compound  space group  case  functional  remark  result
BP (F-43m) at 6.25% C occupancy of the P site (2.7×10²¹ C atoms per cm³)  -  periodically doped with neutral impurities, r2SCAN cell parameters from before doping, excluding SOC  DFT-r2SCAN  the same calculation in HSE06 missed its lab check  calculated change in the band gap on doping (between the host-like band edges) 0.008 eV
the aqueous cleavage of the In-As bond of In(OH)2(H2O)-AsH2 (a cluster model of InAs) by OH⁻  -  no further explicit waters, etchant at 1 mol/L, hydrolysis  LC-ωPBE-D3(BJ)/SMD//B3LYP-D4  this method missed its lab check; includes the metal's uptake of water; the metal may hold too few waters; with so few waters the separated reactants lie too high, so the etchant seems too reactive  Gibbs energy of the reactant complex relative to the separated reactants (25 °C) -73.6 kJ/mol; Gibbs energy of the first transition state relative to the separated reactants (In-O forms and In-As breaks, 25 °C) 29.8 kJ/mol; Gibbs energy of the intermediate relative to the separated reactants (with the bond broken and no new group other than water on the metal, 25 °C) 25.4 kJ/mol; Gibbs energy of the second transition state relative to the separated reactants (H transfer, 25 °C) 24.6 kJ/mol; Gibbs energy of the product complex relative to the separated reactants (25 °C) -36.3 kJ/mol
the gas-phase protolysis Hf(CH3O)Cl3 + CH3OH → Hf(CH3O)2Cl2 + HCl  -  -  ωB97X-D3(BJ)  -  reaction entropy at 298 K and 1 bar -10.9 J/(mol K); zero-point contribution to the reaction enthalpy -11.1 kJ/mol
interstitial H near the interface of Al2O3 on cation-terminated In0.5Ga0.5As(001)  -  7.3 Å into the In0.5Ga0.5As from interface 1, the upper cation-terminated (001) face of In0.5Ga0.5As against Al2O3, bonded to 1 As at charge +1, bonded to 1 Ga at charge -1  DFT-HSE06  one site in one model; this method missed its lab check  effective correlation energy U (charge 0) -0.64 eV
amorphous Ga-Zn oxide (Ga:Zn = 1:5)  -  O atom (bonded to 1 Ga and 3 Zn; 3.75 Å from the defect) at interstitial H (charge -1; as a hydroxyl; nearest metals Zn at 2.3 Å, Zn at 2.3 Å, Zn at 2.4 Å, Zn at 2.4 Å and Zn at 2.5 Å)  DFT-r2SCAN  such values missed their lab check; a learned potential made the glass; it may ionize in a larger cell; metals trap two of the electrons, and in HSE06 such forms are almost never as stable as charge +1; includes a lasting rearrangement of the glass  quadrupole coupling C_Q of ¹⁷O 2.88 MHz; field-gradient asymmetry η 0.42
BHOC(CF3)(CHC(CF3)(O)) on Rh(100)  -  -  rev-vdW-DF2  this method missed its lab check; some starts fell apart, so it may be short-lived  formation energy (against BH3(g), H2O(g), CH4(g), HF(g) and H2(g)) 5.67 eV
C interstitial near the Al2O3/4H-SiC(0001) interface  -  d = 0.5 Å into a-Al2O3, interface 2 (4H-SiC C face, (000-1)), 1C+3Si bonded at charge +2, 2Al+1C+1Si bonded at charge -4  DFT-HSE06  one site in one model; shallow levels aren't counted; includes a wider rearrangement of the stack; involves a charge that breaks a bond of the interface's own; the defect moves or rebonds away from this site; its depth differs with its charge  stable charge with the Fermi level at the VBM of 4H-SiC 2 e; stable charge with the Fermi level at the CBM of 4H-SiC -4 e
dissociation of SiHCl3* into SiCl3* and H* on the Si-terminated C54 TiSi2(111) surface precovered with 10.3 Cl atoms/nm²  -  slab area 1.36 × 10⁻¹⁴ cm² per cell  harmonic transition-state theory on r²SCAN+rVV10//rev-vdW-DF2  the same calculation in rev-vdW-DF2 missed its lab check on clean surfaces' barriers; the layer has a lower arrangement that the search missed; the barrier may be too high, as the path starts above the reactants' lowest state; the surface itself rearranges; counts from the reactant's rearranged layer; the top may be too high, as its layer is in a higher form than the reactant's; may include a further rebuilding of the surface; a lower path, on which other bonds change too, may exist; may be too fast, as any rise to the separated fragments isn't counted  log10 of the reaction probability per collision from the gas (300 °C, if the layer doesn't block it) -16.4
CuAu-ordered Ga0.5Al0.5As  P-4m2  Ni_i, ordered alloy  DFT-HSE06  a lower state may be missing; less sure for a partly filled d or f shell; this method missed its lab check  transition level above valence band (+1/0) 0.69 eV; transition level below conduction band (+1/0) 1.16 eV
aqueous half-reaction [TiF(OH)(H2O)4]²⁺ + H⁺ + e⁻ ⇌ [TiF(H2O)5]²⁺  -  -  PBE0-D3(BJ)/SMD//B3LYP-D4 with 12 explicit outer waters  the method's mean absolute error on like measurements is 0.19 V; a structure keeps a stray imaginary mode  standard reduction potential vs SHE 0.26 V
initially bare Mo(110), then modified (added Cl: 4.8 per nm²)  -  recoil ejection of MoCl2 from the surface, kick along the outward normal to the group MoCl2 as a whole with ligands that it shared with its neighbours, which has 10 Mo-Mo and 4 Cl-Mo bonds to the surface and whose Mo lies 1.82 Å below the highest atom, 0.84 nm² cell at 0 K, one trajectory after a recoil of 9.885 eV  r²SCAN molecular dynamics  -  force pulling the MoCl2 back (at 16.05 fs) 4.58 eV/Å; force pulling the MoCl2 back (at 33.48 fs) 4.33 eV/Å; force pulling the MoCl2 back (at 55.82 fs) 2.77 eV/Å; force pulling the MoCl2 back (at 77.63 fs) 2.22 eV/Å; force pulling the MoCl2 back (at 108.65 fs) 1.99 eV/Å; force pulling the MoCl2 back (at 148.84 fs) 1.34 eV/Å
amorphous In-Zn mixed oxide with a molar In-to-Zn ratio of 1:2  -  O atom (bonded to 3 Zn; 2.85 Å from the defect) at an O vacancy holding one H (charge +1; as H on metal; the missing O was bonded to 3 Zn; nearest metals Zn at 1.7 Å, Zn at 1.8 Å, Zn at 2.7 Å, Zn at 2.9 Å and Zn at 3.2 Å)  HSE06 on r²SCAN geometries  such values missed their lab check; a learned potential made the glass  quadrupole coupling C_Q of ¹⁷O 5.37 MHz